Computed values

Calculations on rhombohedral In4GaAl2P7 (space group R3m) (at 0.5 GPa) with GGA-PBE yield a hole eff. mass (directional harmonic avg.) of 0.210 m₀. Calculations on wurtzite ZnS (space group P63mc) (+2.25% uniaxial strain along [0001], other dimensions held) with rev-vdW-DF2 yield a σ (uniaxial, tension positive) of 2.827 GPa. With SCAN, we obtain for tetragonal NbTiO4 (space group P4/mmm) a mean density of states in a window of roughly ±0.2 eV centred on E_F of 0.576 states/eV per atom, a spin polarisation near the Fermi level of 99.86 % and a largest atomic spin magnetic moment of 0.518 μB. Calculations on rhombohedral ordered Hg0.5Zn0.5SnO3 (space group R3) (+2.4% biaxial strain in the (0001) plane, other dimensions held) with HSE06@PBE yield a theoretical bandgap energy of 1.72 eV. Calculations on tetragonal La2ScTiO6 (space group P4/mmm) (at 4.5 GPa) with GGA-PBE (remark: doubtful) yield a magnetic moment per atom of 0.03 Bohr magnetons per atom. With PBE+D3(BJ), we obtain for monoclinic ordered W0.75Mo0.25Se0.75Te1.25 (space group Pm) (+0.8% uniaxial strain along [010]) a theoretical bandgap energy of 0.00 eV. With r²SCAN+D3(BJ), we obtain for a sheet of ScAsSe2Te (remark: doubtful) an IP of 4.67 eV. With PET-OMat-S (machine-learned potential), we obtain for orthorhombic Fe3Ag3Ga2 (space group Pmmm) a cell volume per atom of 15.0 Å^3/atom.